## ordered W₀.₅Mo₀.₅ (space group Cmmm, #65)
DFT-PBEsol results
density ρ: 14.97 g/cm3
energy above the convex hull of competing phases: 8 meV per atom
DOS(E_F): 0.50 per eV per atom

## Y₂B₃C₂ (space group Cmmm, #65)
DFT-r2SCAN results
density ρ: 4.59 g/cm3
energy above the convex hull of competing phases: 3 meV per atom
atomisation energy per atom: 6.61 eV/atom
DOS(E_F): 0.29 per eV per atom

## NiAs₂O₆ (space group P3̄1m, #162)
DFT-r2SCAN results
density ρ: 5.79 g/cm3
energy above the convex hull of competing phases: -47 meV per atom
atomisation energy per atom: 4.36 eV/atom

## Hf₅Pb₃B (space group P6₃/mcm, #193)
DFT-r2SCAN results
density ρ: 13.70 g/cm3
energy above the convex hull of competing phases: -25 meV per atom
atomisation energy per atom: 5.51 eV/atom
DOS(E_F): 0.41 per eV per atom

## YMo6Se8 (space group R-3)
DFT-r2SCAN results
density ρ: 6.97 g/cm3
energy above the convex hull of competing phases: 13 meV per atom
atomisation energy per atom: 4.71 eV/atom
DOS(E_F): 0.50 per eV per atom

## Sc₃Mg₄Al (space group Immm, #71)
DFT-PBEsol results
density ρ: 2.50 g/cm3
energy above the convex hull of competing phases: 29 meV per atom
DOS(E_F): 0.72 per eV per atom

## Sr16SnGe7O32 (space group P1)
r2SCANh results
density ρ: 5.02 g/cm3
energy above the convex hull of competing phases: 21 meV per atom

## Zr₂₇Ti₂₆C₅₄P (space group P1̄, #2), spin-paired calculation
DFT-r2SCAN results
density ρ: 5.82 g/cm3
atomisation energy per atom: 7.25 eV/atom
DOS(E_F): 0.157 per eV per atom

## Ba2Mg6Ge3 (space group P-62m)
DFT-r2SCAN results
density ρ: 3.67 g/cm3
energy above the convex hull of competing phases: 49 meV per atom
atomisation energy per atom: 2.77 eV/atom
DOS(E_F): 0.36 per eV per atom

## GaAl2N3 (space group Cmc21)
DFT-r2SCAN results
density ρ: 4.28 g/cm3
energy above the convex hull of competing phases: 2 meV per atom
atomisation energy per atom: 5.37 eV/atom

## In₂Te (space group P3̄m1, #164)
DFT-r2SCAN results
density ρ: 6.35 g/cm3
energy above the convex hull of competing phases: 39 meV per atom
atomisation energy per atom: 2.64 eV/atom
DOS(E_F): 0.29 per eV per atom
measured: In2Te (phase not stated): density = 6.47 g/cm³

## Nd2NCl3 (space group Pbcn)
r2SCAN+rVV10 results
density ρ: 4.76 g/cm3
energy above the convex hull of competing phases: -49 meV per atom

## MgAu₂Ga (space group P6₃/mmc, #194)
r2SCAN+rVV10 results
density ρ: 11.35 g/cm3
energy above the convex hull of competing phases: -20 meV per atom
atomisation energy per atom: 3.54 eV/atom
DOS(E_F): 0.21 per eV per atom

## La₂Pt₆Al (space group R3̄m, #166)
DFT-r2SCAN results
density ρ: 14.32 g/cm3
energy above the convex hull of competing phases: 70 meV per atom
atomisation energy per atom: 6.12 eV/atom
DOS(E_F): 0.63 per eV per atom

## Lu₂RhHg (space group P4/mmm, #123)
DFT-r2SCAN results
density ρ: 12.83 g/cm3
energy above the convex hull of competing phases: 4 meV per atom
atomisation energy per atom: 4.40 eV/atom
DOS(E_F): 0.58 per eV per atom

## Tl₃BS₃ (space group P2₁/m, #11)
r2SCAN+rVV10 results
density ρ: 6.92 g/cm3
energy above the convex hull of competing phases: -13 meV per atom
atomisation energy per atom: 3.74 eV/atom

## Ta2FeAl3 (space group P63/mmc)
DFT-r2SCAN results
density ρ: 9.29 g/cm3
energy above the convex hull of competing phases: -40 meV per atom
atomisation energy per atom: 5.60 eV/atom
DOS(E_F): 0.36 per eV per atom

## α-GeTe (space group R3m, #160)
optB86b-vdW results
density ρ: 6.08 g/cm3
energy above the convex hull of competing phases: -49 meV per atom
measured: density = 6.14 g/cm³

## TaPdGa (space group P6₃/mmc, #194), spin-paired calculation
DFT-r2SCAN results
density ρ: 12.67 g/cm3
atomisation energy per atom: 5.33 eV/atom
DOS(E_F): 0.61 per eV per atom

## orthorhombic perovskite NdVO₃
r2SCAN+U+rVV10 results
density ρ: 6.85 g/cm3
energy above the convex hull of competing phases: -123 meV per atom
measured: density = 6.868 g/cm³ (perovskite, from unit-cell volume)

## La₈Ga₇SbO₂₄ (space group P1̄, #2)
DFT-HSE06 results
density ρ: 7.07 g/cm3
energy above the convex hull of competing phases: 88 meV per atom

## Th3NiSi2 (space group Pnma)
DFT-r2SCAN results
density ρ: 9.57 g/cm3
energy above the convex hull of competing phases: 22 meV per atom
atomisation energy per atom: 5.97 eV/atom
DOS(E_F): 0.69 per eV per atom

## ZrMn₆Sn₆ (space group P6/mmm, #191)
DFT-r2SCAN results
density ρ: 7.69 g/cm3
energy above the convex hull of competing phases: 7 meV per atom
atomisation energy per atom: 3.57 eV/atom
DOS(E_F): 0.75 per eV per atom

## AgCu₈B₈C₃₁N₃₂ (space group Cm, #8)
DFT-r2SCAN results
density ρ: 2.00 g/cm3
energy above the convex hull of competing phases: 548 meV per atom
atomisation energy per atom: 5.64 eV/atom

## fergusonite LuNbO4 (space group C2/c)
DFT-r2SCAN results
density ρ: 7.75 g/cm3
energy above the convex hull of competing phases: -105 meV per atom
atomisation energy per atom: 7.11 eV/atom

## ZrPd₂Cu (space group I4/mmm, #139)
DFT-r2SCAN results
density ρ: 9.85 g/cm3
energy above the convex hull of competing phases: 24 meV per atom
atomisation energy per atom: 5.06 eV/atom
DOS(E_F): 0.39 per eV per atom

## Ba₅Hf₄S₁₃ (space group I4/mmm, #139)
r2SCAN+rVV10 results
density ρ: 5.39 g/cm3
energy above the convex hull of competing phases: 14 meV per atom
atomisation energy per atom: 5.72 eV/atom

## BaGa2GeS6 (space group P1)
DFT-r2SCAN results
density ρ: 3.80 g/cm3
energy above the convex hull of competing phases: -9 meV per atom
atomisation energy per atom: 4.04 eV/atom
measured: BaGa2GeS6 (trigonal, R3): density = 3.902 g/cm³ (calculated from lattice parameters, X-ray)

## ThOS (space group P4/nmm)
DFT-r2SCAN results
density ρ: 8.68 g/cm3
energy above the convex hull of competing phases: -103 meV per atom
atomisation energy per atom: 7.25 eV/atom
measured: density = 8.78 g/cm³ (PbFCl type, X-ray density)

## Zn₂AuAlS₄ (space group I4̄2m, #121)
r2SCAN+rVV10 results
density ρ: 5.03 g/cm3
energy above the convex hull of competing phases: 77 meV per atom
atomisation energy per atom: 3.72 eV/atom

## SrLaPt (space group Pmmn)
DFT-r2SCAN results
density ρ: 6.23 g/cm3
energy above the convex hull of competing phases: 7 meV per atom
atomisation energy per atom: 4.65 eV/atom
DOS(E_F): 0.74 per eV per atom

## quadruple perovskite SrCu₃Ru₄O₁₂
DFT-r2SCAN results
density ρ: 7.04 g/cm3
energy above the convex hull of competing phases: -1 meV per atom
atomisation energy per atom: 4.92 eV/atom
DOS(E_F): 0.31 per eV per atom